We ran r²SCAN on hexagonal Sc$_5$Si$_3$ (No. 193) and found that its density is 3.26 g/cm³, its energy above competing phases is -90 meV/atom, its cohesive energy is 5.08 eV/atom and its states at Fermi level is 0.60 per eV per atom. As measured, Sc5Si3 (P63/mcm) has a density of 3.3 g/cm³ (Mn5Si3 type). We ran r2SCAN+D4 on monoclinic Li$_2$H$_4$TeO$_6$ (No. 15) and found that its calculated band gap is 3.90 eV. We ran r²SCAN on Zr2SeS (P42/n) (remark: the magnetic order is undecided) and found that its largest atomic moment is 0.07 μB, its magnetisation is 0.05 T, its size of the spin polarisation at Fermi level is 1 % and its lead of parallel spins over the best other order is 2 meV per magnetic atom. When trigonal Ca$_2$AgCd$_3$As$_4$ (No. 164) is calculated with r²SCAN, the volume is 23.7 Å³/atom. We ran r2SCAN, harmonic on tetragonal LuNi (No. 141) and found that its lowest optical phonon at Γ (negative if imaginary) by r2SCAN is 64 cm⁻¹, its highest phonon at Γ without the LO shift by r2SCAN is 217 cm⁻¹, its lowest phonon among the waves that double the cell (negative if imaginary) by r2SCAN is 30 cm⁻¹, its most imaginary phonon (negative, or 0 if there is none) by r2SCAN is 0 cm⁻¹, its top of the phonon spectrum by r2SCAN is 223 cm⁻¹ and its mean phonon frequency by r2SCAN is 120 cm⁻¹. When tetragonal Cu$_2$CdSiSe$_4$ (No. 111) is calculated with r2SCAN+rVV10, the volume is 22.2 Å³/atom. When orthorhombic K$_2$Cd$_3$Te$_4$ (No. 62) is calculated with r2SCAN+rVV10, the magnetic moment is 0.00 μB/atom. When tetragonal RaWS$_4$ (No. 125) is calculated with a fit to the RPA's screening (on r2SCAN's bands), the inverse range of the screening is 1.18 Å⁻¹. When triclinic Ca$_3$BeV$_{12}$O$_{32}$ (No. 1) is calculated with r2SCAN+U (remark: the magnetic order is undecided), the largest atomic moment is 0.78 μB, the magnetisation is 0.07 T and the lead of parallel spins over the best other order is 0.0 meV per magnetic atom. When cubic Cs$_2$FeAlO$_4$ (No. 216) is calculated with r2SCAN+U, the calculated least direct gap is 3.60 eV. When triclinic YBiSc2(BO3)4 (P1, triclinic) is calculated with HSE06, the calculated band gap is 5.43 eV. When Y2HfO4F2 (P-3m1) is calculated with r2SCAN+rVV10, the bulk modulus is 174 GPa. We ran r2SCAN+U, scaled to measurement on corundum-type Mg$_4$Ta$_2$O$_9$ (No. 165) (ion: Mn2+) and found that its energy of Mn²⁺'s emission from r2SCAN+U is 1.87 eV. When hexagonal Sc$_2$CI (No. 194) (face: (0 0 1)) is calculated with a learned potential, on slabs that it relaxed and DFT didn't, the mean surface energy of the equilibrium shape, from slabs that a learned potential relaxed and DFT didn't is 0.80 J/m², the share of the equilibrium shape on its main form of face, from slabs that a learned potential relaxed and DFT didn't is 46 %, the flatness of the equilibrium shape, from slabs that a learned potential relaxed and DFT didn't is 2.38, the elongation of the equilibrium shape, from slabs that a learned potential relaxed and DFT didn't is 1, the sphericity of the equilibrium shape, from slabs that a learned potential relaxed and DFT didn't is 0.84 and the share of the equilibrium shape on {001}, from slabs that a learned potential relaxed and DFT didn't is 46 %. We ran r2SCAN+rVV10 on cubic Sr$_2$AuAs (No. 225) and found that its bulk modulus is 49 GPa. We ran r²SCAN on orthorhombic Ni$_2$Ge and found that its formation energy is -0.26 eV/atom. In experiments on it, the formation enthalpy is -110.1 kJ/mol. When cubic Hf$_4$Rh$_3$Pt$_9$ (No. 221) is calculated with r²SCAN, the magnetic moment is 0.00 μB/atom. When the (001) surface of orthorhombic Mo$_2$AlB$_2$ (No. 59) is calculated with r²SCAN, the work function is 3.34 eV. When monoclinic MgZnBe$_2$Te$_4$ (No. 4) is calculated with r2SCAN+rVV10, the bulk modulus is 52 GPa. When Zn$_{\mathrm{Ga}}$ in monoclinic KNaGa$_2$O$_4$ (No. 5) is calculated with derived from HSE06, and from the study of a defect (r2SCAN, against HSE06's band edges, with one trapped carrier's self-interaction removed), the distance of the dopant's acceptor level from the nearer band edge is 1.80 eV. When rhombohedral K$_3$Cu$_3$P$_2$ (No. 166) is calculated with r2SCAN+rVV10, the shear modulus is 15 GPa and the Young's modulus is 39 GPa. We ran HSE06 on orthorhombic ordered GaSe$_{0.5}$S$_{0.5}$ (No. 31) and found that its calculated band gap is 2.47 eV. When the (010) surface of triclinic La$_3$AcSi$_4$O$_{13}$ (No. 2) is calculated with r²SCAN, the surface energy is 0.78 J/m2. We ran r2SCAN+rVV10 on the (100) surface of monoclinic Cs$_2$CaZrO$_4$ (No. 13) and found that its semilocal ionisation energy is 1.90 eV and its semilocal electron affinity is -1.16 eV.